DFT-HSE06 predicts that BaFeTeO6 (space group P312) has a calculated smallest direct gap of 1.60 eV and a calculated E_gap with SO coupling of 1.51 eV. r2SCAN+U predicts that Zn2CoO4 (space group P4122) has a Co-site Vzz of -15.5 ×10²¹ V/m², an asymmetry parameter of the electric field gradient at Co of 0.28, a Co quadrupolar coupling constant CQ (absolute value) of 158 MHz and a position of the highest-frequency peak in the cobalt NQR spectrum of 33.5 MHz. DFT-r2SCAN predicts that PaPt5 (space group F-43m) has a shear modulus of elasticity of 93.1 GPa, a Young's modulus of 247 GPa, a ν of 0.33, a density of 19.2 g/cc, a bulk modulus under hydrostatic loading of 239 GPa and a universal anisotropy index A^U of 0.20. DFT-r2SCAN predicts that ZrPt2In7 (space group I4/mmm) has a Pt–In nearest-neighbor distance of 2.72 Å, a first-neighbor distance r(In–In) of 3.14 Å and a Zr–In nearest-neighbor distance of 3.16 Å. DFT-r2SCAN gives Mn3Si4 (space group I4/mmm) an absorption cross section per unit volume of a small sphere in water from 400 to 700 nm of 9.0 μm²/μm³ and an absorption cross section per unit volume of a small sphere in water from 700 to 1350 nm of 3.6 μm²/μm³. DFT-r2SCAN gives FeCoNi3 (space group Cmcm) a slope of ln(magnetic moment) vs. ln(volume) of 0.41 and a bulk modulus under hydrostatic loading of 214 GPa. DFT-r2SCAN gives Zr5Zn3In (space group P63/mcm) a number of 5p electrons per indium atom in filled states of 2.6 and a DOS-weighted average of E − EF over occupied In 5p states of -3.07 eV. r2SCAN shifted to the HSE06 gap predicts that BaPtCm2O5 (space group P4/mbm) has a refractive index for 589 nm light polarised normal to the c axis of 2.36 and a refractive index at 589 nm for light polarized along c of 2.41. DFT-r2SCAN predicts that RbMgInO3 (space group Cmcm) has an energy spacing of the two uppermost valence bands of 0.00 eV. r2SCAN shifted to the HSE06 gap predicts that La6TcO12 (space group R-3) has a long-wavelength index of refraction of 2.16, an ε∞ of 4.66, a n at 589 nm of 2.23, a static electronic birefringence of 0.064, a birefringence at a wavelength of 589 nm of 0.059 and a photon energy at which the direct absorption coefficient reaches 1 μm⁻¹ of 1.69 eV. r2SCAN+U predicts that Tl2PbV3F12 (space group C2/m) has a calculated VBM-to-CBM gap of the insulating spin channel of 1.78 eV. r2SCAN+U+rVV10 predicts that Tl2VBr2Cl4 (space group C2/m) has an energy above the convex hull of 25 meV per atom, a density of 5.29 g/cc and an E_form (SOC) of -1.115 eV/atom. DFT-r2SCAN gives RbCaGaF6 (space group Imma) a number of 2p electrons per fluorine atom in filled states of 5.7 and an occupied F 2p band center relative to the valence band maximum of -1.30 eV. r2SCAN+rVV10 gives SrAgTeI (space group R-3m) a number of 5p electrons per iodine atom in filled states of 5.7 and an occupied I 5p band center relative to the valence band maximum of -2.36 eV. r2SCAN shifted to the HSE06 gap predicts that Sr2MgNpS5 (space group Cmc21) has a long-wavelength index of refraction of 2.28, an ε∞ of 5.18, a n at 589 nm of 2.40, a static electronic birefringence of 0.098, a birefringence at a wavelength of 589 nm of 0.121 and a photon energy at which the direct absorption coefficient reaches 1 μm⁻¹ of 2.64 eV. DFT-r2SCAN predicts that CrCo2Os (space group Cmcm) has a magnetization of 0.20 T and a spin polarization at the Fermi level of 35 %. DFT-r2SCAN gives MgAu2F12 (space group C2/c) a mean Bader atomic volume of magnesium of 4.7 Å3, a mean Bader atomic volume of gold of 11.3 Å3 and a mean Bader atomic volume of fluorine of 13.9 Å3. DFT-HSE06 predicts that BiCrAsO6 (space group C2) has a calculated smallest direct gap of 1.84 eV and a calculated E_gap with SO coupling of 1.72 eV. DFT-r2SCAN predicts that Zn2In3Ga4 (space group C2/m) has an elastic stiffness constant C46 of -3.4 GPa. r2SCAN+rVV10 gives Ba12Pt2Bi5 (space group C2/m) a calculated bandgap energy of 0.0 eV. DFT-r2SCAN gives ScPd2Pb (space group Fm-3m) a ħω_p (intraband, unscreened) of 4.89 eV, a ħω of the lowest plasmon of 12.57 eV, a quasi-static Q_LSPR (−ε1/ε2) at 633 nm of 0.44, a solar energy absorption of an opaque layer of 44 %, a VLT (10 nm film) of 43 % and a mean interband ε″ (800–2500 nm) of 27. DFT-r2SCAN gives Na3Sc(PO4)2 (space group C2/m) an energy spacing of the two uppermost valence bands of 0.29 eV. DFT-r2SCAN gives Pd3Au2Zn2 (space group R-3m) a cell volume per atom of 16 Å³ per atom. DFT-r2SCAN gives HfTiMnCo (space group F-43m) a reflectivity at 450 nm of 57 %, a reflectivity at 550 nm of 54 %, a reflectivity at 633 nm of 52 % and a reflectivity at 650 nm of 52 %.